Formula & Space group & Theory & Result \\
\hline
K2RuCl4F2 & C2/m & r²SCAN & electron m* (∥ b) 24 m0; effective electron mass at 21° to the [101] direction 49 m0 \\
triclinic Zn(IO$_{3}$)$_{2}$·2H$_{2}$O & P$\bar{1}$, #2 & r2SCAN+rVV10 & electron effective mass m$_{e}$* (17° off the b-axis) 0.65 m0; m$_{e}$* (23° from a*) 1.3 m0; electron effective mass at 18° from the normal to the ab plane 1.7 m0 \\